DFT results

C12H16Cl2CuN4O2 in P-1
functional: rVV10
net magnetic moment: 0.03 μB/atom

Co6Ga5Ge in #65, (001)-layered antiferromagnetic order
functional: PBEsol
volume: 11.7 Å³/atom